An ordered monolayer of the carboxylic acid C13H26O2 (R-COOH → RCOO* + ½ H2, R = dodecyl) on clean Ir(111) single-crystal surface was studied in BEEF-vdW on rev-vdW-DF2 geometries (remark: not checked against measurements; a thicker slab probably binds a little more strongly; a small difference, which magnifies errors), where its reaction energy per added molecule (on going from 3.93 to 4.49 per nm², negative if favourable) equals -1.5 eV and its reaction energy per added molecule (on going from 4.49 to 5.24 per nm², negative if favourable) equals -1.9 eV.